Computed values

Within DFT-HSE06, Hf4Pt4AlInSb2 [I-4] is found to have a calculated band gap of 1.31 eV.
Within rev-vdW-DF2, TiTeSe2 [Pm] (uniaxially strained by +3.6% along [100], zero transverse strain) is found to have a uniaxial stress, positive in tension of 3.250 GPa.
ScPt5Sb [P4/mmm] (at p = 3 GPa) was studied in r2SCAN+D3(BJ), where its density of states within about 0.2 eV of the Fermi level equals 0.142 states/eV per atom.
NaSrCoH6 [F-43m] was studied in optB88-vdW, where its volume equals 10.5 Å³/atom.
Within AK13, InZnI3 [C2/m] is found to have a median energy of the optical transitions of 6.178 eV.
WAl2 [I4/mmm] was studied in DFT-HSE06 (remark: doubtful: it includes the strain energy of another functional's geometry), where its energy of formation equals 0.07 eV/atom.
Within DFT-r2SCAN, ThPb [R-3m] (remark: doubtful) is found to have a density of states within about 0.2 eV of the Fermi level of 0.766 states/eV per atom and a mean Fermi velocity of 5.166 10⁵ m/s.
SrGeTe2 [P4/mmm] was studied in PET-OMAD-S (machine-learned potential), where its bulk modulus equals 36 GPa.
Within evGW0@r2SCAN, GaAlAs2 [P3m1] is found to have a calculated band gap of 1.84 eV.
Within SOGGA, Pt8Li [I4/mmm] is found to have a volume of 14.4 Å³/atom.
KBa2BiO5 [Immm] ((010) in-plane biaxial strain of -1%) was studied in LAK, where its energy relative to the unstrained cell equals 2.512 meV/atom and its mean in-plane stress, positive in tension equals -1.700 GPa.
Within r2SCAN+rVV10, Y3Ir [Cmcm] (at p = 8 GPa) is found to have a density of states within about 0.2 eV of the Fermi level of 0.895 states/eV per atom.
HfTa2Ir3Zn6 [Cmm2] was studied in DFT-PBEsol (remark: without LO-TO splitting), where its top optical phonon equals 202 cm-1.
Hf4Pt4TlInSb2 [I-4] was studied in SCAN+rVV10, where its calculated smallest direct gap equals 1.084 eV.
Mo2IrO6 [P-3m1] was studied in DFT-HSE06 (remark: not the ground state), where its lowest optical phonon at the zone centre (negative if imaginary) equals 154.8 cm⁻¹.
Within GFN1-xTB (tight binding), Ga4AlBAs6 [P3m1] is found to have a volume of 21.8 Å³/atom.
ScCd3AlO6 [R3m] was studied in DFT-PBEsol, where its volume equals 13.3 Å³/atom.
Rb2CuMnCl6 [P-3m1] was studied in DFT-r2SCAN, where its largest spin moment on one atom equals 4.366 μB.
BaPtO3 [P6322] was studied in MACE-MPA-0 (machine-learned potential), where its energy of formation equals -1.63 eV/atom.
Within DFT-HSE06, Na2Zn2AsP [P-4m2] is found to have a calculated smallest direct gap of 1.011 eV.
tetragonal perovskite SrRuO3 [I4/mcm] was studied in DFT-HSE06, where its net moment equals 0.40 μB/atom. As measured, SrRuO3 (orthorhombic) has a saturation moment per atom of 0.28 μB (low temperature).
Within PET-MAD-S 1.6 (machine-learned potential), TiCu6Al5 [Cmmm] (remark: doubtful: it relaxed to a cell whose proportions differ from the given one's by over 8%) is found to have a volume of 13.2 Å³/atom.
MoRh3Co2 [P-6m2] was studied in PBEsol+DMFT, where its largest lasting moment of a d shell in the paramagnet equals 1.132 μB, its largest instantaneous moment of a d shell equals 1.780 μB and its mass enhancement of the quasiparticles equals 2.412.
akimotoite (MgSiO3) was studied in DFT-PBEsol, where its calculated band gap equals 6.02 eV. Experiment gives MgSiO3 (enstatite, Pbca) a band gap of 8.8 eV (300 K, normal-incidence specular reflectance).